DFT results

Sr₄SnS₅ in #139 was studied in a calculation of effective masses (r2SCAN on HSE06's structure, without spin-orbit coupling) (remark: or more), where its electron effective mass in the heaviest direction equals 50 m0 and its mh* along the heaviest direction equals 50 m0.

W2XeS4 in P-6m2 was studied in r2SCAN+rVV10 (remark: or more), where its electron effective mass in the heaviest direction equals 50 m0.

Bi₂Cd₂S₃I₄ in #164 was studied in r2SCAN+D4 (remark: or more), where its electron effective mass in the heaviest direction equals 50 m0 and its mh* along the heaviest direction equals 50 m0.

Within DFT-r2SCAN, Ba4ZnTiTa2O12 in P4/mmm (remark: or more) is found to have an electron effective mass in the heaviest direction of 50 m0.

Within a calculation of effective masses (r2SCAN on HSE06+D3's structure, without spin-orbit coupling), Zn₂P₂Se₆ in #148 is found to have an electron effective mass in the heaviest direction of 0.81 m0, an energy of the next band above the CBM at the same k-point, relative to the CBM of 0.81 eV, a valence-band DOS effective mass of 3.31 m0, a splitting between the top two valence bands at the VBM of 0.62 eV and a minimum energy spacing between the highest and second-highest valence bands near the band edge of 0.35 eV.

TlPb₂Ta₃O₁₀ in #123 was studied in a calculation of effective masses (r2SCAN on HSE06's structure, without spin-orbit coupling) (remark: or more), where its electron effective mass in the heaviest direction equals 50 m0.

Mo₂AsTeSe₃ in #164 was studied in r2SCAN+D4 (remark: or more), where its electron effective mass in the heaviest direction equals 50 m0 and its mh* along the heaviest direction equals 50 m0.

Cs₂GeI₄ in #63 was studied in DFT-PBE (remark: or more), where its electron effective mass in the heaviest direction equals 50 m0 and its mh* along the heaviest direction equals 50 m0.

Within r2SCAN+rVV10, ZrNCl in R-3m (remark: or more) is found to have an electron effective mass in the heaviest direction of 50 m0.

Within DFT-r2SCAN, RbAuCl3 in C2/m (remark: or more) is found to have an electron effective mass in the heaviest direction of 50 m0 and a maximum electron or hole effective mass over all directions (r2SCAN) of 50 m0.

RbBiMo₂O₈ in #49 was studied in DFT-r2SCAN (remark: or more), where its electron effective mass in the heaviest direction equals 50 m0 and its mh* along the heaviest direction equals 50 m0.

CuHf₂Se₄Br in #164 was studied in a calculation of effective masses (r2SCAN on HSE06+D3's structure, without spin-orbit coupling) (remark: or more), where its electron effective mass in the heaviest direction equals 50 m0.

Within r2SCAN+D4, WMoSe₂S₂ in #187 (remark: or more) is found to have an electron effective mass in the heaviest direction of 50 m0.

Mg₂P₂Se₆ in #148 was studied in r2SCAN+rVV10 (remark: or more), where its electron effective mass in the heaviest direction equals 50 m0 and its mh* along the heaviest direction equals 50 m0.

Within a calculation of effective masses (r2SCAN on HSE06's structure, without spin-orbit coupling), Bi₂WO₆ in #42 (remark: or more) is found to have an electron effective mass in the heaviest direction of 50 m0.

Within DFT-r2SCAN, BaHfN₂ in #129 (remark: or more) is found to have an electron effective mass in the heaviest direction of 50 m0.

Within r2SCAN+rVV10, ZrICl in #12 (remark: or more) is found to have an electron effective mass in the heaviest direction of 50 m0.

HfZrSeS5 in Pm was studied in DFT-r2SCAN (remark: or more), where its electron effective mass in the heaviest direction equals 50 m0.

BaLaCrS₄ in #107 was studied in r2SCAN+rVV10 (remark: or more), where its electron effective mass in the heaviest direction equals 50 m0.

LiCrTeSe in #160 was studied in r2SCAN+rVV10 (remark: or more), where its electron effective mass in the heaviest direction equals 50 m0.

Within r2SCAN+rVV10, TaNbO₄Br₂ in #11 (remark: or more) is found to have an electron effective mass in the heaviest direction of 50 m0.

Within DFT-r2SCAN, tetragonal CsAuI3 in I4/mmm (remark: or more) is found to have an electron effective mass in the heaviest direction of 50 m0.

Within DFT-r2SCAN, TlBiMo₂O₈ in #23 (remark: or more) is found to have an electron effective mass in the heaviest direction of 50 m0 and a mh* along the heaviest direction of 50 m0.

Rb₂AgPdCl₅ in #65 was studied in a calculation of effective masses (r2SCAN on HSE06's structure, without spin-orbit coupling) (remark: or more), where its electron effective mass in the heaviest direction equals 50 m0, its mh* along the heaviest direction equals 50 m0 and its maximum electron or hole effective mass over all directions (r2SCAN) equals 50 m0.